First-principles data

r2SCAN+rVV10 gives MoSeTe [P-3m1, no. 164] a min. optical phonon freq. at Γ (imag. as negative) of 20.61 cm-1. DFT (r2SCAN) predicts that Mg2C [Fm-3m] (+1.5% biaxial strain in the (001) plane) has a V/N of 14 Å3/atom. DFT (r2SCAN) gives clausthalite (PbSe) (-2.4% uniaxial strain along [111]) (remark: without LO-TO splitting) a highest phonon wavenumber at q = 0 (without LO–TO splitting) of 46 cm-1. Experiment gives unstrained PbSe (rock-salt, Fm-3m) a zone-centre TO phonon of 5.5 meV, or 44.4 cm⁻¹. DFT (r2SCAN) predicts that AgCu [Pm-3m, no. 221] has a near-Fermi-level density of states (DOS, window half-width ≈ 0.2 eV) of 0.280 states/eV per atom, a ⟨vF⟩ of 13.02 10⁵ m/s, a direction-averaged ωp of 9.242 eV and a ⟨ρλ⟩ (orientational average) of 7.458 10⁻¹⁶ Ω m². hybrid DFT (HSE06) predicts that TiNbTa4 [F-43m] (on the lattice of TiNbCr4) has a near-Fermi-level density of states (DOS, window half-width ≈ 0.2 eV) of 0.654 states/eV per atom. MS1 predicts that Sr2BaIn [P4mm, no. 99] has a V/N of 48 Å3/atom. TM gives RbCsAu4P2 [I-4m2, no. 119] a calculated band-gap energy of 0.8 eV. DD-RSH-CAM gives NaAgAl2S2Te2 [C2, no. 5] a calculated band-gap energy of 3.2 eV. DFT-PBEsol predicts that RuPd5GeSi2 [Amm2, no. 38] has a near-Fermi-level density of states (DOS, window half-width ≈ 0.2 eV) of 0.477 states/eV per atom, a Hill shear modulus of 45.57 GPa, an E_VRH of 126.9 GPa, a Poisson's ratio (Voigt–Reuss–Hill average) of 0.392, a speed of sound (longitudinal, polycrystalline) of 5.090 km/s and a polycrystalline transverse sound velocity of 2.146 km/s. DFT (LDA) predicts that NbCo5 [Cmmm] (on the lattice of NbIr5) has a net spin moment of 1.0 Bohr magnetons per atom. PET-OMat-S+D3(BJ) (machine-learned potential) gives CuBiS2 [Pnma] (-2.4% uniaxial strain along [001]) an E_strain of 2.179 meV/atom and a tension-positive uniaxial stress of -1.373 GPa. DFT (r2SCAN) gives Ag2SiSe3 [P21/c, no. 14] (remark: without LO-TO splitting) a highest phonon wavenumber at q = 0 (without LO–TO splitting) of 461 cm-1. LAK predicts that ZnTi [P4/nmm, no. 129] has a near-Fermi-level density of states (DOS, window half-width ≈ 0.2 eV) of 0.788 states/eV per atom and a ⟨vF⟩ of 2.834 10⁵ m/s. rev-vdW-DF2 gives orthorhombic Ag3Sn (+1.5% uniaxial strain along [010]) a near-Fermi-level density of states (DOS, window half-width ≈ 0.2 eV) of 0.263 states/eV per atom. PET-OMat-S (machine-learned potential) gives ordered Ta0.6Nb0.4 [I4/mmm, no. 139] a Hill shear modulus of 20.79 GPa, an E_VRH of 60.03 GPa, a C11 of 226.9 GPa, a C12 of 155.3 GPa, a C13 of 155.0 GPa and a C33 of 227.1 GPa. r2SCAN+D4 gives H2InI5 [P1, no. 1] a V/N of 37 Å3/atom. r2SCAN+SOC gives A15 Ti3Ir a near-Fermi-level density of states (DOS, window half-width ≈ 0.4 eV) of 1.219 states/eV per atom. DFT-PBEsol gives WCuNi2 [I-4m2, no. 119] a Debye temperature from elastic constants of 343.8 K. optB88-vdW predicts that ordered Ge0.75Sn0.25 [P3m1, no. 156] has a V/N of 27 Å3/atom. MACE-MPA-0 (machine-learned potential) predicts that BaAlAu2Zn [I-4m2, no. 119] has a min. optical phonon freq. at Γ (imag. as negative) of 57.23 cm-1. DFT-PBEsol predicts that Ag4O3 [I41/amd, no. 141] (on the lattice of Cu4O3) has a near-Fermi-level density of states (DOS, window half-width ≈ 0.4 eV) of 0.391 states/eV per atom. DFT (r2SCAN) gives InAlBAs3 [Cm, no. 8] (remark: without LO-TO splitting) a highest phonon wavenumber at q = 0 (without LO–TO splitting) of 598 cm-1. rVV10 predicts that TaSnS2Se2 [P3m1, no. 156] has a calculated band-gap energy of 0.0 eV. DFT-PBEsol predicts that W3Pd [Pm-3n, no. 223] has a near-Fermi-level density of states (DOS, window half-width ≈ 0.2 eV) of 0.913 states/eV per atom, a Hill shear modulus of 104.2 GPa, an E_VRH of 280.0 GPa, a C11 of 579.7 GPa, a C12 of 159.2 GPa and a C44 of 62.39 GPa. PET-OMat-S (machine-learned potential) gives Co7Al [Fm-3m, no. 225] (+0.75% uniaxial strain along [001]) a V/N of 11 Å3/atom. hybrid DFT (HSE06) gives BeMgSi2P4 [I-4] a ΔEf of -0.4 eV per atom. rVV10 predicts that SrIn2I4 [C2/m, no. 12] has a calculated minimum direct band gap of 2.399 eV. DFT (r2SCAN) predicts that Sc3AlGeO8 [Cm, no. 8] has a mass density of 4.103 g/cc, a mean nearest-neighbour distance of 1.929 Å, a unit-cell edge length a of 11.77 Å, a b of 3.019 Å, a lattice constant c of 9.888 Å and a β angle of the conventional unit cell of 123.3 °. DFT (r2SCAN) gives ordered Cs0.2Rb0.8Cl [Immm, no. 71] (remark: without LO-TO splitting) a highest phonon wavenumber at q = 0 (without LO–TO splitting) of 152 cm-1. hybrid DFT (HSE06) gives Ba4Ag [Pm-3m] a V/N of 61 Å3/atom. DFT-PBEsol gives Li2CdTiO4 [I-4, no. 82] a Debye temperature from elastic constants of 388.4 K. MACE-MPA-0 (machine-learned potential) gives PtPb2 [Fm-3m] a min. optical phonon freq. at Γ (imag. as negative) of 81.08 cm-1.